* α-quartz silica (No. 154), B_i, charge +1, C1 symmetry, atom: the defect's B, with 3 O as neighbours: r2SCAN (remark: the structure may be metastable in r2SCAN) Einstein frequency along the stiffest axis (all other atoms fixed) 1349 cm-1, ν̃_E (intermediate-stiffness axis, all other atoms fixed) 945 cm-1, ν̃_E (softest axis, all other atoms fixed) 550 cm-1
* 4H-SiC (P63mc), C on Si's site, 4H polytype, charge 0, C3v symmetry, atom: the defect's C, with 4 C as neighbours: r2SCAN Einstein frequency along the stiffest axis (all other atoms fixed) 696 cm-1, ν̃_E (intermediate-stiffness axis, all other atoms fixed) 690 cm-1, ν̃_E (softest axis, all other atoms fixed) 685 cm-1
* m-hafnia, Ba_Hf-C_O complex, charge +2, at a 3-fold site of O, C1 symmetry, atom: the defect's C, with 2 O and 2 Hf as neighbours: r2SCAN (remark: the structure may be metastable in r2SCAN) Einstein frequency along the stiffest axis (all other atoms fixed) 1092 cm-1, ν̃_E (intermediate-stiffness axis, all other atoms fixed) 993 cm-1, ν̃_E (softest axis, all other atoms fixed) 543 cm-1
* silicon-I, N_i-O_i complex, charge +1, Cs symmetry, atom: the defect's N, with 3 Si as neighbours: r2SCAN Einstein frequency along the stiffest axis (all other atoms fixed) 927 cm-1, ν̃_E (intermediate-stiffness axis, all other atoms fixed) 707 cm-1, ν̃_E (softest axis, all other atoms fixed) 298 cm-1
* β-silicon nitride, N_Si, charge -3, C1 symmetry, atom: the defect's N, with 2 N and 1 Si as neighbours: r2SCAN (remark: further local modes may be missing) Einstein frequency along the stiffest axis (all other atoms fixed) 651 cm-1, ν̃_E (intermediate-stiffness axis, all other atoms fixed) 575 cm-1, ν̃_E (softest axis, all other atoms fixed) 395 cm-1